DFT results

Within r2SCAN, triclinic AuScGeO₅ (P1̄, triclinic) is found to have a mean atomic volume of 11.4 Å^3/atom.
Within r2SCAN, a (112̄0)-oriented rhombohedral Fe₃Pt₄ surface (R3, rhombohedral) is found to have a surface energy of 1.88 J m⁻².
Within r2SCAN, rhombohedral Co₂Ni₆Cu₂H₅ (R3̄m, rhombohedral) is found to have a formation energy from the elements of 0.03 eV/atom.
YFe2CAs (Cmcm) was studied in r2SCAN, where its largest atom-resolved magnetic moment equals 2.18 μB, its saturation magnetization equals 0.00 T, its abs(P(E_F)) equals 0.00 % and its energy of the lowest non-ferromagnetic order relative to the ferromagnetic state equals -312 meV per magnetic atom.
Within r2SCAN, monoclinic Li₂MoTe₃ (C2/m, monoclinic) (remark: the magnetic order is undecided) is found to have a largest atom-resolved magnetic moment of 0.37 μB, a saturation magnetization of 0.00 T, an abs(P(E_F)) of 0.00 % and an energy of the lowest non-ferromagnetic order relative to the ferromagnetic state of -1 meV per magnetic atom.
cubic Nb₃Cr₂In (Fd3̄m, cubic) was studied in r2SCAN, where its density ρ equals 7.93 g/cm³, its formation energy with respect to competing phases equals 321 meV per atom, its cohesion energy equals 4.51 eV/atom and its density of states at the Fermi level equals 0.55 per eV per atom.
cubic Gd₃Sc₅O₁₂ (Ia3̄d, cubic) was studied in r2SCAN, where its elastic shear modulus equals 65 GPa and its Young's modulus of elasticity equals 171 GPa.
monoclinic P₃N₅ (P2₁/c, monoclinic) was studied in r2SCAN, where its formation energy from the elements equals -0.32 eV/atom. Measurements on P3N5 (phase not stated) find a formation enthalpy of -71.4 kcal/mol (298 K).
Within r2SCAN+rVV10, orthorhombic Fe₂ZrS₇ (Pmn2₁, orthorhombic) is found to have a formation energy from the elements of -0.80 eV/atom.
Within r2SCAN+rVV10, monoclinic ZnAu₃GaSe₄ (P2/m, monoclinic) is found to have a density ρ of 8.06 g/cm³, a formation energy with respect to competing phases of 200 meV per atom, a cohesion energy of 3.21 eV/atom and a density of states at the Fermi level of 0.40 per eV per atom.
Within r2SCAN+rVV10, Ni3TiTe5 (P21/m) (remark: the magnetic order is undecided) is found to have a largest atom-resolved magnetic moment of 0.23 μB, a saturation magnetization of 0.02 T, an abs(P(E_F)) of 14 % and an energy of the lowest non-ferromagnetic order relative to the ferromagnetic state of 0.0 meV per magnetic atom.
monoclinic SrFe₂SiO₅ (C2/c, monoclinic) was studied in r2SCAN+U, where its net spin moment equals 0.00 μB per atom.
monoclinic HfMo₂O₅ (C2/c, monoclinic) was studied in r2SCAN, where its density ρ equals 8.25 g/cm³, its formation energy with respect to competing phases equals 57 meV per atom, its cohesion energy equals 6.53 eV/atom and its density of states at the Fermi level equals 0.05 per eV per atom.
monoclinic Bi₂Co₂O₅ (Pc, monoclinic) was studied in r2SCAN+U+rVV10, where its mean atomic volume equals 14.6 Å^3/atom.
orthorhombic Ni₄Pd (Immm, orthorhombic) (double counting: fixed, bands: pbesol, kelvin: 600) was studied in PBEsol+DMFT at 600 K with a fixed double counting, where its relative DMFT spectral weight of the magnetic ions at the poorer gap edge (taken as 0 for no gap or a gap set by a wide band) equals 0.00 %.
Within r2SCAN, rhombohedral Y₂Cu₂S₃ (R3̄m, rhombohedral) is found to have a bulk modulus B of 99 GPa.